First-principles data

CaBiSe2F (P4/nmm, #129), H interstitial (H_i) by r2SCAN+rVV10, against HSE06's band edges => formation energy of interstitial H⁺ with the Fermi level at the valence band maximum 0.39 eV
Sb2Te3 (C2/m, #12), H interstitial (H_i) by r2SCAN+rVV10, against HSE06's band edges => formation energy of interstitial H⁺ with the Fermi level at the valence band maximum 0.96 eV
cubic SrTiO3 (Pm-3m), interstitial H by r2SCAN, against HSE06's band edges => formation energy of interstitial H⁺ with the Fermi level at the valence band maximum -1.30 eV
RhSbAs (P21/c), interstitial H by r2SCAN+rVV10, against HSE06's band edges => formation energy of interstitial H⁺ with the Fermi level at the valence band maximum 1.18 eV
spinel Lu2MgSe4, H interstitial (H_i) by r2SCAN+rVV10, against HSE06's band edges => formation energy of interstitial H⁺ with the Fermi level at the valence band maximum 0.56 eV
Sm3Cu3Sb4 (I-43d, #220), H interstitial (H_i) by r2SCAN, against HSE06's band edges => formation energy of interstitial H⁺ with the Fermi level at the valence band maximum 1.12 eV
OsTe2 (Pnnm, #58), H interstitial (H_i) by r2SCAN, against HSE06's band edges => formation energy of interstitial H⁺ with the Fermi level at the valence band maximum 0.86 eV
rock-salt ZnO, H interstitial (H_i) by r2SCAN, against HSE06's band edges => formation energy of interstitial H⁺ with the Fermi level at the valence band maximum -0.49 eV
In5SnSb3Te (P1, #1), H interstitial (H_i) by r2SCAN+rVV10, against HSE06's band edges => formation energy of interstitial H⁺ with the Fermi level at the valence band maximum 1.09 eV
HgCd2Te3 (Cc, #9), H interstitial (H_i) by r2SCAN+rVV10, against HSE06's band edges => formation energy of interstitial H⁺ with the Fermi level at the valence band maximum 0.97 eV
CdSb2 (I4_122, #98), H interstitial (H_i) by r2SCAN+rVV10, against HSE06's band edges => formation energy of interstitial H⁺ with the Fermi level at the valence band maximum 0.82 eV
spinel MgSc2Se4, H interstitial (H_i) by the study of a defect (r2SCAN+rVV10, against HSE06's band edges) => formation energy of interstitial H⁺ with the Fermi level at the valence band maximum 0.62 eV, defect formation enthalpy at mid-gap E_F under the growth conditions most favourable to the defect 1.63 eV
alpha-CuInSe2, H interstitial (H_i) by r2SCAN, against HSE06's band edges => formation energy of interstitial H⁺ with the Fermi level at the valence band maximum 1.09 eV
CuHg2InSe4 (Cm, #8), H interstitial (H_i) by r2SCAN+rVV10, against HSE06's band edges => formation energy of interstitial H⁺ with the Fermi level at the valence band maximum 0.89 eV